DFT results

Formula & Symmetry & Theory & Mean W–neighbor distance (3 nearest neighbors) [Å] \\
\hline
W2V2S5Te3 & Pm & r2SCAN+D3(BJ) & 2.383 \\